First-principles data

With HSE06, we obtain for Hᵢ in h-boron nitride (at the measured lattice, charge 0, spin 1/2, about C3v symmetry, nucleus: N with 3 B at 1.44 to 1.48 Å, 2.13 Å from the atom with the most spin, mean of 3 alike) (remark: this charge is never the stable one) a nitrogen-14 hyperfine interaction tensor eigenvalue closest to zero of 6.63 MHz, a ¹⁴N A-tensor eigenvalue of intermediate magnitude of 7.13 MHz, a ¹⁴N hyperfine A-tensor eigenvalue with the largest absolute value of 25.9 MHz and a core-polarization correction to the ¹⁴N Fermi-contact hyperfine coupling of -6.10 MHz. Calculations on C_N–Hᵢ in wurtzite aluminum nitride [P6₃mc] (charge +1, spin 1/2, about Cs symmetry, nucleus: N with 4 Al at 1.87 to 1.90 Å, 3.03 Å from the atom with the most spin, mean of 2 alike) with HSE06 yield a nitrogen-14 hyperfine interaction tensor eigenvalue closest to zero of 0.94 MHz, a ¹⁴N A-tensor eigenvalue of intermediate magnitude of 0.99 MHz, a ¹⁴N hyperfine A-tensor eigenvalue with the largest absolute value of 9.75 MHz and a core-polarization correction to the ¹⁴N Fermi-contact hyperfine coupling of -2.81 MHz.